Computed values

1. TiN (Fm-3m), (153) surface, unreconstructed, vicinal to N-ended (111), second lowest-energy edge termination in PBEsol at midway chemical potentials, whose least coordinated atom is N with 2 neighbours, stoichiometric: LDA on rescaled PBEsol geometries (remark: not checked against measurements) electron work function 6.20 eV [experiment: TiN (Fm-3m): work function = 3.74 eV]
2. gas-phase dissociative ionization e⁻ + MgH(vinyl) → Mg(vinyl)⁺ + H + 2 e⁻: B2GP-PLYP-D3(BJ)//ωB97X-D3(BJ) (remark: not checked against measurements) 0 K thermochemical threshold energy 9.54 eV
3. H at an interstitial site in amorphous In-Ga-Zn oxide (In:Ga:Zn = 1:1:4 at. ratio): HSE06 (relaxed in HSE06) (remark: a learned potential made the glass; not checked against measurements; some of its traps are shallow in r2SCAN, and may ionise in a larger cell) standard deviation among sites of the energy of the hydroxyl form with two neighbouring trapped electrons minus that of the hydride form in the -1 charge state 0.38 eV
4. clean NiSi(010) (Pnma setting, b the shortest axis), Cl atom (bonded to Si of the surface) of reacted SiMe3Cl (split into C3H9Si (on Si) and Cl (on Si)), coverage 0.89 × 10¹⁴ cm⁻²: r2SCAN ΔSCF on r2SCAN+rVV10 geometries (remark: its lab check passed, but had no case like this; the thin slab distorts; the surface is metastable, as it has a lower form; other products may be lower) Cl 2p3/2 core-level binding energy relative to E$_{F}$ (calibrated against one experimental peak) 198.69 eV
5. the reaction CoCl2* + H* → CoCl* + HCl* on Co/Si-terminated CoSi2(110): RPBE//rev-vdW-DF2 (remark: this method puts whole depositions too far uphill) reaction energy at infinite separation of the adsorbed species 0.16 eV
6. Na substituted at the Ti position in non-crystalline Ti$_{42}$Si$_{8}$N$_{50}$, unweighted average over sites: RPBE on r2SCAN geometries (remark: not checked against measurements; a learned potential made the glass; some hops differ from the host atom's; some hops don't start from their lowest state; sites were chosen for an easy hop of the host's atom) E$_{bind}$ to an adjacent Ti vacancy (> 0 for attraction) -0.29 eV
7. amorphous In-Ga-Zn oxide (In:Ga:Zn = 2:2:1), O atom (bonded to 2 In and 1 Zn at 1.97 to 2.09 Å), defect-free, quenched sample 5: HSE06 on r2SCAN geometries (remark: such values missed their lab check; a learned potential made the glass) ¹⁷O QCC (C_Q) 4.55 MHz
8. lanthanum-doped wurtzite Al$_{0.67}$Sc$_{0.33}$N (16.7% of cation sites), zero pressure, one Al$_{24}$Sc$_{16}$La$_{8}$N$_{48}$ SQS: r2SCAN+rVV10 mean atomic charge of Al from Bader analysis 2.48 e, mean atomic charge of Sc from Bader analysis 1.87 e, mean atomic charge of La from Bader analysis 1.81 e, mean atomic charge of N from Bader analysis -2.16 e
9. 2H-WS2 (P63/mmc), Er on W's site: G₀W₀@r2SCAN + r2SCAN+rVV10 relaxation energies (remark: a charge may not be stable; an unsure finite-size correction; a doubtful quasiparticle; not converged with the cell's size; not checked against measurements; 4f levels left out) ε(2-/3-) − E$_{v}$ 1.63 eV
10. the gas-phase dissociative electron attachment e⁻ + Si(NMe2)(OH) → Si(OH) + NMe2⁻: B2GP-PLYP-D3(BJ)//ωB97X-D3(BJ) (remark: not checked against measurements) 0 K thermochemical threshold energy 3.55 eV
11. P at the (11-23)[1-100] symmetric tilt grain boundary in hcp Ru, one solute atom per 0.83 nm²: RPBE (remark: the same calculation in r2SCAN missed its lab check) E$_{seg}$ at the most favorable segregation site, relative to a substitutional site in bulk Ru (negative if bound) -1.61 eV
12. amorphous In-Ga oxide (In:Ga = 1:1), In atom (with a share of the trapped electrons; neighbours O at 2.09, 2.13, 2.19 and 2.26 Å; nearest metal Ga at 3.01 Å; 1.82 Å from the defect) at an O vacancy (charge 0; the missing O was bonded to 3 In and 1 Ga; nearest metals Ga at 1.8 Å, In at 1.8 Å, In at 2.2 Å, In at 2.5 Å and Ga at 3.3 Å): r2SCAN meta-GGA (remark: such values missed their lab check, which had only other elements; a learned potential made the glass) ¹¹⁵In C_Q 164 MHz, asymmetry η$_{Q}$ of the quadrupole coupling tensor 0.36
13. amorphous InGaZnO$_{4}$ quenched at 270 K/ps, Ga atom (bonded to 4 O at 1.87 to 1.92 Å), quenched, defect-free, sample ID 2: r2SCAN meta-GGA (remark: such values missed their lab check; a learned potential made the glass) ⁷¹Ga quadrupole coupling constant (C_Q) 12.5 MHz, asymmetry η$_{Q}$ of the quadrupole coupling tensor 0.62
14. ferroelectric o-phase (Pca21) Hf$_{0.5}$Zr$_{0.5}$O$_{2}$ (001) layer between two grounded Mo (110) contacts, 8 cation monolayers, ordered alloy, bcc Mo epitaxially strained to the film, abrupt interfaces, single domain, cubic fluorite reference for P, modified top interface (outermost cations all Y, 1/2 O vacancies per outermost cation), P directed from the film into the top electrode: PBEsol on r2SCAN+rVV10 geometries (remark: not checked against measurements) E$_{⊥}$ in the film (normal to the film plane, negative if opposing P) -3.1 MV/cm
15. isolated neutral Ga–Sb atom pair, lowest-energy state found, ratio of the interatomic potential to the unscreened nuclear repulsion: scalar-relativistic r2SCAN (remark: not checked against measurements) Coulomb screening function at an internuclear distance of 2.2 Å -0.000110, Coulomb screening function at an internuclear distance of 2.4 Å -0.000177
16. vacant O site in amorphous Ga–Zn oxide (Ga:Zn = 1:5), Fermi level at the conduction band edge, relative to ½O$_{2}$: HSE06 hybrid DFT (remark: a learned potential made the glass; not checked against measurements) standard deviation among samples of the formation energy at the energetically most favorable site, charge +2 0.24 eV, standard deviation among samples of the formation energy at the energetically most favorable site, charge 0 0.20 eV